We ran HSEsol on a neutral aluminum-on-arsenic antisite (AlAs) in AlAs (simulation box of 32 atoms) (remark: doubtful) and found that its total magnetic moment per cell is 2 μ_B.
When a neutral vacancy on the tungsten sublattice (VW) in a sheet of WSe2 (simulation box of 36 atoms) is calculated with PBE (remark: doubtful: the moment doesn't fit the electron count, so bands are partly filled on this k-mesh), the total magnetic moment per cell is 1.5 μ_B and the maximum atom-resolved spin moment is 0.082 μ_B.
We ran LDA on a neutral zinc-on-tin antisite (ZnSn) (site 2 of 2) in ordered Mg0.5Zn0.5SnO3 (space group R3) (simulation box of 40 atoms) and found that its total magnetic moment per cell is 1.999 μ_B and its maximum atom-resolved spin moment is 0.173 μ_B.
We ran r2SCAN on a substitutional vanadium impurity at the titanium site in pre-perovskite PbTiO3 (space group I4/m) (with 12.5% vanadium) and found that its total magnetic moment per cell is 1 μ_B and its maximum atom-resolved spin moment is 0.960 μ_B.
When a neutral vacancy on the zinc sublattice (VZn) (site 1 of 2) in 4H-ZnS (simulation box of 32 atoms) is calculated with r2SCAN (remark: doubtful: the moment doesn't fit the electron count, so bands are partly filled on this k-mesh), the total magnetic moment per cell is 1.671 μ_B and the maximum atom-resolved spin moment is 0.245 μ_B.
We ran PBEsol on N substituting for O (site 5 of 6) in SnSiO4 (space group P2) (4.17% N) and found that its total magnetic moment per cell is 1 μ_B and its maximum atom-resolved spin moment is 0.495 μ_B.
We ran PBE+D3(BJ) on a substitutional lead impurity at the aluminum site (PbAl) (site 4 of 4) in Al4Ga3P5As2 (space group R3m) (with 8.33% lead) (remark: doubtful) and found that its total magnetic moment per cell is 0.196 μ_B and its maximum atom-resolved spin moment is 0.042 μ_B.
When a substitutional lead impurity at the aluminum site (PbAl) (site 1 of 3) in ordered Sc0.25Al0.75N (space group P3m1) (1-in-12 replacement) is calculated with HSE03 (remark: doubtful), the total magnetic moment per cell is 0.500 μ_B and the maximum atom-resolved spin moment is 0.092 μ_B.